cubic La2O3 (Ia-3, No. 206), Cl replacing O (Cl_O) by r²SCAN => d_NN(Cl–La) at q = +1 2.73 Å, chlorine displacement from the lattice site in the +1 charge state 0.43 Å